compound & system & theory & remark & result \\
\hline
otherwise hydrogen-terminated Si(110) surface & reaction AsH2C(CH3)3(g) → AsHC(CH3)3* + H* (dissociative adsorption) at two bonded surface atoms (bare Si and bare Si), lateral cell area of 1.25 nm² & rev-vdW-DF2//r2SCAN+rVV10 & r2SCAN+rVV10 missed its lab check on barriers & activation barrier (from the adsorbed state) 0.49 eV; transition-state energy (relative to the separated reactants) -0.58 eV; reverse barrier 1.53 eV \\
OH-terminated amorphous SiO2 (4.1 OH nm⁻²) & reaction C2H3O2* + H2 → AcOH + H* at a full inhibitor layer of acetic acid (bound by AcOH + OH* → C2H3O2* + H2O; 3.4 per nm²), slab cell with a surface area of 1.45 nm² & ωB97M-V//r2SCAN+rVV10 & r2SCAN+rVV10 missed its lab check on layers' densities and losses; one patch of a glass that a learned potential made; the slab has a lower form & activation barrier (from the adsorbed state) 1.88 eV; transition-state energy (relative to the separated reactants) 1.76 eV; reaction energy (from the separated reactants to the adsorbed products) 0.62 eV; reaction energy (from the separated reactants to the separated products) 1.14 eV; desorption energy of the gaseous product 0.52 eV \\
β-Si3N4(0001) with 6.0 OH and 6.0 NH per nm², carrying the product of O-H* + Ru(tmm)(CO)3 → O-Ru(CO)3(tmm·H)* & reaction Ru(CO)3(tmm·H)* + H2 → RuH(CO)3(tmm·H)* + H* (with that H on an atom that held the fragment), slab cell with a surface area of 1.50 nm² & optB88-vdW//r2SCAN+rVV10 & not checked against measurements; the slab has a lower form & activation barrier (from the adsorbed state) 0.99 eV; transition-state energy (relative to the separated reactants) 0.88 eV; reaction energy (from the separated reactants to the adsorbed products) 0.21 eV \\
bare AlN(10-10) & etch step SF4(g) → 2 F (each on 1 Al) + SF2 (on 1 N) (SF4 breaking its S-F bond), 0.93 nm² cell & r2SCAN+rVV10 & not checked against measurements; no saddle was found & activation barrier (from the start of the path) 0.00 eV \\
OH-terminated amorphous Ta2O5 (4.7 OH nm⁻²) & reaction O-H* + HfI4 → O-HfI3* + HI, slab cell with a surface area of 1.27 nm² & r2SCAN+rVV10 & this method missed its lab check on barriers; includes a surface proton's move; one patch of a glass that a learned potential made; the slab has a lower form & activation barrier (from the adsorbed state) 0.79 eV \\
amorphous InGaZnO4 with a surface OH concentration of 6.9 per nm² & reaction O-H* + O-ZnEt* → (O)2Zn* + C2H6 (later ligand exchange; following O-H* + ZnEt2 → O-ZnEt* + C2H6; the grafted Zn is bonded to two O of the surface), lateral cell area of 1.16 nm² & rev-vdW-DF2//r2SCAN+rVV10 & r2SCAN+rVV10 missed its lab check on barriers; a higher saddle may lie on the way; may be largely strain; one patch of a glass that a learned potential made & activation barrier 1.67 eV; reverse barrier (from the adsorbed products) 0.85 eV \\
disordered RuO2 on Ru(0001) with an OH density of 3.8 nm⁻² (ruthenium native-oxide model) & reaction O-H* + Ru(tmm)(CO)3 → O-Ru(CO)3(tmm·H)* (Ru(tmm)(CO)3 = tricarbonyl(trimethylenemethane)ruthenium), slab cell with a surface area of 1.57 nm² & r2SCAN+rVV10 & this method missed its lab check on barriers; a lower path may exist; includes a change of the surface's moments; one patch of a glass that a learned potential made; the adsorbed molecule has a nearly broken bond & activation barrier (from the adsorbed state) 1.05 eV \\
Si(001)-(2×1) with all other surface sites capped by H & reaction PH3(g) → PH2* + H* (dissociative adsorption; PH2 goes to the Si atom and H to the Ge atom) at the two atoms of one dimer (bare Si and bare Ge), lateral cell area of 2.36 nm² & ωB97M-V//r2SCAN+rVV10 & r2SCAN+rVV10 missed its lab check on barriers & activation barrier (from the adsorbed state) 0.99 eV; transition-state energy (relative to the separated reactants) -0.17 eV; reverse barrier 2.04 eV \\
otherwise H-covered Ge(110) & reaction NH3(g) → NH2* + H* (dissociative adsorption) at two bonded surface atoms (bare Ge and bare Ge), 1.36 nm² cell & HSE06-D3(BJ)//r2SCAN+rVV10 with a ωB97M-V cluster correction & r2SCAN+rVV10 missed its lab check on barriers & activation barrier (from the adsorbed state) 1.75 eV; transition-state energy (relative to the separated reactants) 0.50 eV; reverse barrier 1.75 eV \\
clean c(4×4)α-reconstructed GaAs(001) surface & reaction AsH3(g) → AsH2* + H* (dissociative adsorption; AsH2 goes to the Ga atom and H to the As atom) at the two atoms of one dimer (bare Ga and bare As), dimer in the middle position of its block, in-plane cell area 1.28 nm² & RPBE//r2SCAN+rVV10 & r2SCAN+rVV10 missed its lab check on barriers & activation barrier (from the adsorbed state) 1.17 eV; transition-state energy (relative to the separated reactants) 1.05 eV; reverse barrier 1.21 eV \\
OH-terminated amorphous TiO2 (4.1 OH nm⁻²) & reaction Hf(MeCp)2Me2 → Hf(MeCp)2Me* + Me* (Hf(MeCp)2Me2 = dimethylbis(methylcyclopentadienyl)hafnium), slab cell with a surface area of 1.46 nm² & r2SCAN+rVV10 & this method missed its lab check on barriers; a lower path may exist; one patch of a glass that a learned potential made; the saddle may be that of another motion & activation barrier (from the adsorbed state) 0.72 eV; transition-state energy (relative to the separated reactants) -0.49 eV; largest barrier from a minimum on the path itself 0.94 eV \\
amorphous phase of MgSiO3 & reaction Si-O + HF → Si-F + H-O of one molecule with one Si-O bond, reaction at the bond whose TS lies lowest of those examined & r2SCAN on r2SCAN+rVV10 geometries & barely checked against measurements; a learned potential made the glass; probably about 0.2 eV too low, to judge by coupled cluster on molecules; the search is unsure in glasses with a metal; the molecule may have easier ways to react; the attacked bond doesn't fully break; includes the molecule's move from another atom, where it may react more easily & activation barrier (from the molecule's lowest state beside the bond) 0.79 eV \\